Crystal	Space group	Case	Theory	Magnetic moment [Bohr magnetons per atom]
CoPtNi	Imm2	-2% isotropic strain within the (001) plane	DFT-PBE	0.96
Gd2Ga3Al7	P6322	-	PBE+U	0.00
trirutile CoTa2O6	-	-	DFT-PBEsol	0.33
Co3Ni2Pd	P-3m1	-	PW91	1.10
ZrMn6Al6	Immm	-	DFT-PBE	0.00
FeCrO4	-	2D form	DFT-PBEsol	0.67
MnMoS3	P21/m	with the lattice vectors of TiMoS3	DFT-PBEsol	0.50
cubic Cs2NaFeF6	Fm-3m	-	DFT-PBEsol	0.50